- ordered Ta₀.₅Nb₀.₅C [R3m, rhombohedral]: HSE DOS within ~0.4 eV of EF 0.273 states/eV per atom